Computed values

We ran r2SCAN on GaHf$_2$C in No. 166 (with the lattice vectors of Ti$_2$GaC) and found that its mean nearest-neighbour distance is 2.312 Å and its ⟨d$_{NN}$⟩ (Hf site, 3-fold coordination) is 2.174 Å.
We ran PBEsol on AgNaS in No. 67 and found that its compression modulus is 30 GPa.